DFT results

Compound & Case & Method & Remark & Substrate work function before coating [eV] \\
\hline
adsorbate-free Cu(100) surface & ordered monolayer of the thiol C10H5F17S (R-SH → RS* + ½ H2, R = 1H,1H,2H,2H-perfluorodecyl), 3.16 molecules/nm², 1 per cell & r²SCAN+rVV10 on rev-vdW-DF2 geometries & not checked against measurements & 4.66 \\